Si-Ge bond breaking by F⁻(aq) in SiGe modeled as a Si(GeH3)(OH)2-GeH3 cluster, +1 explicit H2O, [etchant] = 1 M, associative route | ωB97M-V/SMD//B3LYP-D4 (remark: this method missed its lab check; with so few waters the separated reactants lie too high, so the etchant seems too reactive) | electronic energy of the post-reaction complex with respect to the separated reactants: -136.2 kJ/mol